DFT results

According to r2SCAN, tetragonal ScAg₂Ga₂ (space group I4/mmm) (same cell size and shape as YAg₂Ga₂) (remark: without LO-TO splitting) has a top zone-centre optical mode of 261 cm^-1.